DFT results

r2SCAN+rVV10 gives the reaction SbH3(g) → SbH2* + H* (dissociative adsorption; SbH2 goes to the Ga atom and H to the P atom) at two bonded surface atoms (bare Ga and bare P) on bare GaP (110) surface (in-plane supercell area of 1.25 nm²) (remark: charges from the smooth valence density) a net Bader charge of the reacting P at the TS of -0.73 e, a net Bader charge of the reacting Ga at the TS of 0.75 e, a net Bader charge of the reacting Sb at the TS of 0.57 e and a net Bader charge of the reacting H at the TS of -0.05 e.